Computed values

[r²SCAN+rVV10//rev-vdW-DF2] solid Tl(diglyme)(hfac), molecular solid crystallizing in Pnma with 4 formula units in the primitive cell (remark: the same calculation in rev-vdW-DF2 missed its lab check on differences between like compounds): static sublimation energy without vibrational contributions = 140.3 kJ/mol, solid-to-gas enthalpy change at 298 K = 135.7 kJ/mol
[r²SCAN-D4//rev-vdW-DF2] solid Pr(diglyme)(hfac)3, molecular crystal, space group P21/c, 4 formula units per primitive cell, an ordered model of a disordered crystal (remark: the same calculation in rev-vdW-DF2 missed its lab check on differences between like compounds): static sublimation energy without vibrational contributions = 151.8 kJ/mol, heat of sublimation at 298 K (approximated as static energy − 2RT) = 146.8 kJ/mol, DFT-D4 dispersion term in the electronic sublimation energy = 88.4 kJ/mol
[PBE0-D4//rev-vdW-DF2] sublimation Ga2(C5H9O2)2(C4H9)4(s) → Ga2(C5H9O2)2(C4H9)4(g) (C5H9O2 has SMILES [O-]CC1CCCO1, C4H9 has SMILES [CH2-]C(C)C), molecular crystal, SG P-1, 1 f.u./primitive cell, hypothetical structure modeled on the Al analog (remark: the same calculation in rev-vdW-DF2 missed its lab check on differences between like compounds): static sublimation energy without vibrational contributions = 143.2 kJ/mol, solid-to-gas enthalpy change at 298 K = 140.6 kJ/mol, DFT-D4 dispersion term in the electronic sublimation energy = 163.3 kJ/mol
[PBE0-D4//rev-vdW-DF2] sublimation 1/2 In2(tBu)4(C2H6NO)2(s) → InC10H24NO(g) (C2H6NO has SMILES CN(C)[O-]), molecular crystal, SG P-1, 2 f.u./primitive cell, hypothetical packing modeled on the Ga analog (remark: the same calculation in rev-vdW-DF2 missed its lab check on differences between like compounds; the real compound may be bridged, and far less volatile): static sublimation energy without vibrational contributions = 142.0 kJ/mol, heat of sublimation at 298 K (approximated as static energy − 2RT) = 137.0 kJ/mol
[rev-vdW-DF2] solid Ru(C5Me5)(CO)2Cl, disordered molecular crystal modeled as ordered, space group P-1, 2 formula units in the primitive cell (remark: this method missed its lab check on differences between like compounds; this functional's sublimation energies depend on the pseudopotentials): static sublimation energy without vibrational contributions = 117.0 kJ/mol, solid-to-gas enthalpy change at 298 K = 111.9 kJ/mol, energy cost of breaking up the lattice into free molecules without geometry relaxation = 120.5 kJ/mol, ΔE_intra (crystal conformation → relaxed gas-phase conformation) = -3.5 kJ/mol
[r²SCAN+rVV10//rev-vdW-DF2] solid Sr(C12H26O6)(hfac)2 (C12H26O6 has SMILES COCCOCCOCCOCCOCCOC), molecular crystal, space group C2/c, 4 formula units per primitive cell, hypothetical packing copied from the Ba analogue (remark: the same calculation in rev-vdW-DF2 missed its lab check on differences between like compounds): static sublimation energy without vibrational contributions = 171.7 kJ/mol, heat of sublimation at 298 K (approximated as static energy − 2RT) = 166.7 kJ/mol
[r²SCAN+rVV10//rev-vdW-DF2] solid Cu(tmeda)(C6F12O3) (C6F12O3 has SMILES [O-]C(OC([O-])(C(F)(F)F)C(F)(F)F)(C(F)(F)F)C(F)(F)F), P1 molecular crystal, primitive cell of 2 formula units (remark: the same calculation in rev-vdW-DF2 missed its lab check on differences between like compounds): static sublimation energy without vibrational contributions = 164.8 kJ/mol, heat of sublimation at 298 K (approximated as static energy − 2RT) = 159.8 kJ/mol
[rev-vdW-DF2] solid Yb(hmds)2(tmeda), molecular crystal, space group C2/c, Z = 2 in the primitive cell (remark: this method missed its lab check on differences between like compounds; this functional's sublimation energies depend on the pseudopotentials): static sublimation energy without vibrational contributions = 160.0 kJ/mol, heat of sublimation at 298 K (approximated as static energy − 2RT) = 155.1 kJ/mol, energy cost of breaking up the lattice into free molecules without geometry relaxation = 168.3 kJ/mol, ΔE_intra (crystal conformation → relaxed gas-phase conformation) = -8.3 kJ/mol
[PBE0-D4//rev-vdW-DF2] solid Co(C12H28NSi2)2 (C12H28NSi2 has SMILES CC(C)(C)C(=C[Si](C)(C)C)[N-][Si](C)(C)C), molecular crystal, space group C2/c, Z = 2 in the primitive cell (remark: the same calculation in rev-vdW-DF2 missed its lab check on differences between like compounds): static sublimation energy without vibrational contributions = 120.3 kJ/mol, heat of sublimation at 298 K (approximated as static energy − 2RT) = 115.3 kJ/mol, DFT-D4 dispersion term in the electronic sublimation energy = 151.1 kJ/mol
[rev-vdW-DF2] the sublimation Zn3(C5H12N3)3(Et)3(s) → Zn3(C5H12N3)3(Et)3(g) (C5H12N3 has SMILES CN(C)C(=[N-])N(C)C), molecular crystal, space group P-1, 2 formula units per primitive cell (remark: this method missed its lab check on differences between like compounds; this functional's sublimation energies depend on the pseudopotentials): static sublimation energy without vibrational contributions = 172.8 kJ/mol, heat of sublimation at 298 K (approximated as static energy − 2RT) = 167.9 kJ/mol, energy cost of breaking up the lattice into free molecules without geometry relaxation = 187.5 kJ/mol, ΔE_intra (crystal conformation → relaxed gas-phase conformation) = -14.6 kJ/mol
[r²SCAN-D4//rev-vdW-DF2] solid-to-gas transition of BeCl2, framework structure with I41/acd symmetry and 16 formula units per primitive cell (remark: the same calculation in rev-vdW-DF2 missed its lab check on differences between like compounds): static sublimation energy without vibrational contributions = 132.7 kJ/mol, solid-to-gas enthalpy change at 298 K = 129.6 kJ/mol, DFT-D4 dispersion term in the electronic sublimation energy = 18.6 kJ/mol
[r²SCAN+rVV10//rev-vdW-DF2] solid Ni(C11H17O2)2 (C11H17O2 has SMILES C=CCCCCC(C(C)=O)=C(C)[O-]), molecular crystal, space group P2/c, 2 formula units per primitive cell (remark: the same calculation in rev-vdW-DF2 missed its lab check on differences between like compounds): static sublimation energy without vibrational contributions = 206.2 kJ/mol, heat of sublimation at 298 K (approximated as static energy − 2RT) = 201.3 kJ/mol
[r²SCAN+rVV10//rev-vdW-DF2] the sublimation 1/2 Mg2(C9H21Si2)4(s) → MgC18H42Si4(g) (C9H21Si2 has SMILES C[Si](C)(C)C=C[CH-][Si](C)(C)C), molecular crystal, space group P21, 2 formula units per primitive cell (remark: the same calculation in rev-vdW-DF2 missed its lab check on differences between like compounds): static sublimation energy without vibrational contributions = 154.7 kJ/mol, heat of sublimation at 298 K (approximated as static energy − 2RT) = 149.8 kJ/mol
[r²SCAN-D4//rev-vdW-DF2] solid Lu(bipy)(C6H9O2)3 (C6H9O2 has SMILES CCC(=O)C=C(C)[O-]), molecular crystal, SG P21/c, 4 f.u./primitive cell, hypothetical packing modeled on the Er analog (remark: the same calculation in rev-vdW-DF2 missed its lab check on differences between like compounds): static sublimation energy without vibrational contributions = 195.9 kJ/mol, heat of sublimation at 298 K (approximated as static energy − 2RT) = 191.0 kJ/mol, DFT-D4 dispersion term in the electronic sublimation energy = 116.2 kJ/mol
[r²SCAN+rVV10//rev-vdW-DF2] sublimation In2(C2H6NO)2(Et)4(s) → In2(C2H6NO)2(Et)4(g) (C2H6NO has SMILES NCC[O-]), molecular crystal, SG P21/c, 2 f.u./primitive cell, hypothetical packing modeled on the Al analog (remark: the same calculation in rev-vdW-DF2 missed its lab check on differences between like compounds): static sublimation energy without vibrational contributions = 133.2 kJ/mol, solid-to-gas enthalpy change at 298 K = 129.5 kJ/mol
[r²SCAN-D4//rev-vdW-DF2] solid Sm(C4H14NSi2)3(thf)2 (C4H14NSi2 has SMILES C[SiH](C)[N-][SiH](C)C), molecular crystal, space group P21/c, Z = 4 in the primitive cell (remark: the same calculation in rev-vdW-DF2 missed its lab check on differences between like compounds): static sublimation energy without vibrational contributions = 148.9 kJ/mol, heat of sublimation at 298 K (approximated as static energy − 2RT) = 144.0 kJ/mol, DFT-D4 dispersion term in the electronic sublimation energy = 107.4 kJ/mol